r²SCAN+rVV10 gives BiZn2RhO5 in Pmmm a density of 7.84 g/cm³, an energy above competing phases of 139 meV/atom, a cohesive energy of 4.14 eV/atom and a states at Fermi level of 0.11 per eV per atom.

r2SCAN meta-GGA predicts that the (11-22) surface of Li2VMo3N6 in P63/mcm has a surface energy of 2.38 J/m2.